{"compound": "Rb2NaMnBr6", "space_group": "Fm-3m", "method": "r2SCAN+U+rVV10", "ε″ (interband, 3 eV)": 1.1, "ε″ (interband, 5 eV)": 0.95}
{"compound": "Hf6NiGe2", "space_group": "P-62m", "method": "DFT (r2SCAN)", "ε″ (interband, 0.5 eV)": 69, "ε″ (interband, 0.75 eV)": 43, "ε″ (interband, 1 eV)": 23, "ε″ (interband, 1.25 eV)": 19, "ε″ (interband, 1.5 eV)": 24, "ε″ (interband, 2 eV)": 22}
{"compound": "PaO2", "space_group": "Fm-3m", "method": "DFT (r2SCAN)", "ε″ (interband, 3 eV)": 0.37, "ε″ (interband, 5 eV)": 0.41}
{"compound": "Co2FeV", "space_group": "#123", "method": "DFT (r2SCAN)", "ε″ (interband, 0.5 eV)": 23, "ε″ (interband, 0.75 eV)": 26, "ε″ (interband, 1 eV)": 28, "ε″ (interband, 1.25 eV)": 39, "ε″ (interband, 1.5 eV)": 42, "ε″ (interband, 2 eV)": 43}
{"compound": "Y4PdAl3", "space_group": "P4/mmm", "method": "DFT (r2SCAN)", "ε″ (interband, 3 eV)": 14, "ε″ (interband, 5 eV)": 6.0}
{"compound": "In2AlSe4", "space_group": "I-42m", "method": "r2SCAN+rVV10", "ε″ (interband, 3 eV)": 3.4, "ε″ (interband, 5 eV)": 8.3}
{"compound": "SnPtCa", "space_group": "#62", "method": "DFT (r2SCAN)", "ε″ (interband, 0.5 eV)": 64, "ε″ (interband, 0.75 eV)": 49, "ε″ (interband, 1 eV)": 27, "ε″ (interband, 1.25 eV)": 21, "ε″ (interband, 1.5 eV)": 18, "ε″ (interband, 2 eV)": 11}
{"compound": "Cu2HfAl", "space_group": "P63/mmc", "method": "DFT (r2SCAN)", "ε″ (interband, 0.5 eV)": 14, "ε″ (interband, 0.75 eV)": 18, "ε″ (interband, 1 eV)": 19, "ε″ (interband, 1.25 eV)": 19, "ε″ (interband, 1.5 eV)": 21, "ε″ (interband, 2 eV)": 21}
{"compound": "AlNi4La2Si", "space_group": "#164", "method": "DFT (r2SCAN)", "ε″ (interband, 0.5 eV)": 61, "ε″ (interband, 0.75 eV)": 31, "ε″ (interband, 1 eV)": 21, "ε″ (interband, 1.25 eV)": 18, "ε″ (interband, 1.5 eV)": 20, "ε″ (interband, 2 eV)": 15}
{"compound": "Ba2Pd4In3Sb", "space_group": "P-4m2", "method": "DFT (r2SCAN)", "ε″ (interband, 0.5 eV)": 67, "ε″ (interband, 0.75 eV)": 37, "ε″ (interband, 1 eV)": 34, "ε″ (interband, 1.25 eV)": 32, "ε″ (interband, 1.5 eV)": 28, "ε″ (interband, 2 eV)": 10}
{"compound": "CuNiLa2", "space_group": "#38", "method": "DFT (r2SCAN)", "ε″ (interband, 3 eV)": 11, "ε″ (interband, 5 eV)": 5.6}
{"compound": "Cu5Mg", "space_group": "#189", "method": "DFT (r2SCAN)", "ε″ (interband, 3 eV)": 6.2, "ε″ (interband, 5 eV)": 6.0}
{"compound": "Au2Ca2Ba", "space_group": "#36", "method": "DFT (r2SCAN)", "ε″ (interband, 3 eV)": 2.0, "ε″ (interband, 5 eV)": 5.3}
{"compound": "V3B4", "space_group": "#71", "method": "DFT (r2SCAN)", "ε″ (interband, 3 eV)": 16, "ε″ (interband, 5 eV)": 9.3}
{"compound": "InAuLi2", "space_group": "#216", "method": "DFT (r2SCAN)", "ε″ (interband, 3 eV)": 1.4, "ε″ (interband, 5 eV)": 6.6}
{"compound": "Co3Cu3S8", "space_group": "#166", "method": "DFT (r2SCAN)", "ε″ (interband, 0.5 eV)": 40, "ε″ (interband, 0.75 eV)": 23, "ε″ (interband, 1 eV)": 8.0, "ε″ (interband, 1.25 eV)": 10, "ε″ (interband, 1.5 eV)": 16, "ε″ (interband, 2 eV)": 14}